Simulation summary

- ethanethiol adsorbed on clean TiN(100), intact molecule, surface coverage 0.86 nm^-2: rev-vdW-DF2 d_min(S_ads-Ti_surf) 2.68 angstrom
- tantalum arsenide in I4_1md, unsupported 1.21-nm-thick nanosheet with (100) faces, made, thickness of 7 atomic planes: PBEsol on rescaled r2SCAN geometries (remark: this method missed its lab check on elements' work functions) workfunction ϕ 4.74 eV
- the fcc Ir(111) / about 15 Å of melt-quenched TaN / fcc Ir(111) junction, the lowest in energy of 3 small samples, listed from the bottom up, close-packed rows parallel, the two leads twinned: PBEsol + Landauer transport (remark: the same calculation in r2SCAN missed its lab check on sharp joins of pure metals; a learned potential made the glass) ASR (area-specific resistance) 5.55 fΩ m², mean electron reflection probability 91.5 %, areal Landauer conductance 0.1647 ×10¹⁵ S/m²
- free-standing (010) slab of monoclinic (P21/c) HfO2 with 6 cation layers, O → 2 Cl substitution, 1 per 26 Å² on each side: one-shot HSE06 on r2SCAN+rVV10 orbitals and geometries (remark: not checked against measurements; the k-mesh can miss a band edge) VBM depth below the mean vacuum level of the two faces 8.96 eV, average electron affinity (EA) of the top and bottom surfaces 3.48 eV, calculated energy gap (counting any surface states) 5.48 eV
- H-covered Si(001)-2×1, with one Sb atom just under the site, reaction H* + H* → H2(g) (recombinative desorption) at the two atoms of one dimer (Si-H and Si-H), 2.36 nm² cell: transition-state theory on rev-vdW-DF2//r2SCAN+rVV10 (remark: r2SCAN+rVV10 missed its lab check on barriers; its electronic state is in doubt) log10 k (k in s⁻¹) at 400 °C -1.0, log10 k (k in s⁻¹) at 600 °C 2.4, log10 k (k in s⁻¹) at 800 °C 4.6, log10 k (k in s⁻¹) at 1000 °C 6.1
- oxygen vacancy (V_O) close to the interface between amorphous HfO2 and amorphous InGa3Zn2O8, 0.1 Å into the amorphous HfO2 from interface 2, at a site bonded to 2 Hf + 1 In + 1 Zn, Fermi level at the VBM of amorphous InGa3Zn2O8, against O2 molecules: HSE06 (remark: one site in one model; not converged with the cell's size; not checked against measurements) ΔHf (q = +1) 1.23 eV
- gas-phase dissociative electron attachment e⁻ + CF3C≡CF → C3F3⁻ + F, parent molecule: tetrafluoropropyne: ωB97M-V//ωB97X-D3(BJ) (remark: not checked against measurements) 0 K thermochemical limit for the reaction 2.83 eV
- amorphous ternary oxide containing indium and zinc in a mole ratio of 1 to 3, In atom (bonded to 5 O at 2.05 to 2.40 Å), quenched structure 2, no defects: r2SCAN with semicore states (remark: such values missed their lab check, which had only other elements; a learned potential made the glass) C_Q(¹¹⁵In) -167 MHz
- (Ta, N) co-substituted perovskite SrTiO3 (1 Ta on Ti sites and 1 N on O sites per 4 formula units), zero-stress geometry in P4, lowest-energy atomic arrangement found, axes chosen so that apc ≤ bpc ≤ cpc: PBEsol (remark: not checked against measurements) unit cell parameter a 3.890 angstrom, b-axis lattice constant 3.890 angstrom, unit-cell edge length c 3.993 angstrom, cell volume divided by the number of formula units 60.43 Å^3, ⟨B–X–B⟩ angle (B = octahedral cation, X = bridging anion) 169.4 degrees
- transition structure for gas-phase silyl-group transfer between WOF4 and SiH4 to form WO(SiH3)F3 and HF, on the singlet potential energy surface: ωB97X-V d(H–F) of the forming bond 1.22 angstrom, Mayer bond order of the incipient H···F bond 0.36
- a parallel bilayer of MoSe2 in AbA BcB stacking, at -4% biaxial strain, sites lettered from the bottom, anions in capitals: optB86b-vdW (remark: not checked against measurements) potential step (top vacuum minus bottom vacuum) -35.9 mV, interlayer shear phonon frequency with the layers treated as rigid 16.3 1/cm, LB mode frequency (rigid-layer approximation) 28.4 1/cm, VB1–VB2 splitting at K 39 meV, difference in mean electrostatic potential at the atomic sites (upper layer minus lower) -32.9 mV
- H transfer to the surface (SiH2I2* → SiHI2* + H*) on the Si-terminated (112) slab of tetragonal MoSi2 with a preadsorbed O layer of 12.1 atoms nm⁻², supercell area of 1.24 nm²: RPBE//rev-vdW-DF2 (remark: not checked against measurements; the surface itself rearranges; the layer has a lower arrangement that the search missed; may include a further rebuilding of the surface) reaction energy for separately adsorbed reactants and products -0.08 eV
- dissociation step c-CH(SiH3)CHCHCHCH(ad) → c-C5H5(ad) + SiH3(ad) on the Si-terminated (011) face of MnP-structured RhSi (axis convention b < a < c): r2SCAN+rVV10//rev-vdW-DF2 (remark: not checked against measurements; a pose with a barely broken bond is lower) reaction energy for separately adsorbed reactants and products -0.28 eV
- the gas-phase reaction AlH2I → AlH + HI: ωB97M-V//PBE0-D3(BJ) (remark: this method missed its lab check) enthalpy of reaction at 298 K 256.1 kJ mol⁻¹
- TaPt2 intermetallic in Cmcm, DFT structure at the r2SCAN level, a axis longest and c shortest: LAK Sharvin conductance per unit area through the (001) plane 0.535 ×10¹⁵ S/m², Sharvin conductance per unit area through the (100) plane 0.397 ×10¹⁵ S/m², Sharvin conductance per unit area through the (010) plane 0.475 ×10¹⁵ S/m², Sharvin conductance per unit area through the (110) plane 0.472 ×10¹⁵ S/m², Sharvin conductance per unit area through the (101) plane 0.511 ×10¹⁵ S/m², Sharvin conductance per unit area through the (011) plane 0.471 ×10¹⁵ S/m²
- amorphous SiO2 with 4.1×10¹⁴ OH/cm², reaction O-H* + acetone → O-(acetone·H)*, surface cell area 1.45 nm², p = 10 Pa: transition-state theory on rev-vdW-DF2//r2SCAN+rVV10 (remark: this method missed its lab check on sticking probabilities; one patch of a glass that a learned potential made; the slab has a lower form) Ea(from adsorbed state, 250 °C) in the Arrhenius rate law 1.27 eV, log10 of the rate constant from the adsorbed state in s⁻¹ at 250 °C -0.5, log10 kr (reverse reaction, kr in s⁻¹) at 250 °C 7.5, log₁₀ of the forward reaction rate per surface site (s⁻¹) at 250 °C, back reaction ignored -3.5